Sc₂AlN [P6₃/mmc, #194], substitutional zinc impurity at the aluminum site, 1 in 8 by r2SCAN => density of states within about 0.4 eV of the Fermi energy 0.530 states/eV per atom
La4Ge2As [I-42d], Ga substituting for Ge, 1 in 8 by LDA => density of states within about 0.4 eV of the Fermi energy 0.706 states/eV per atom
NbPd₅Zn [P4/mmm, #123], substitutional lithium impurity at the zinc site, 1 in 4 by r2SCAN+SOC => density of states within about 0.4 eV of the Fermi energy 0.322 states/eV per atom
ZrNi₄Cu [F4̄3m, #216], neutral copper monovacancy, 24-atom cell by PBEsol => density of states within about 0.4 eV of the Fermi energy 0.760 states/eV per atom
YMnCrSi2 [I-4m2], Lu substituting for Y, 1 in 5 by PBEsol => density of states within about 0.4 eV of the Fermi energy 0.924 states/eV per atom, spin polarisation in the vicinity of the Fermi level 13.67 %, total spin moment per cell 0.904 μ_B, largest local magnetic moment (spin contribution) 1.883 μ_B
La₃Rh₂In₂Ga [Amm2, #38] by LDA => density of states within about 0.4 eV of the Fermi energy 0.751 states/eV per atom
Mo₃B₂ [P4/mbm, #127], substitutional platinum impurity at the molybdenum site (12-fold site), 1 in 18 by PBEsol => density of states within about 0.4 eV of the Fermi energy 0.489 states/eV per atom
Sc₆GeS₅ [C2/m, #12] by HSE06 => density of states within about 0.4 eV of the Fermi energy 0.361 states/eV per atom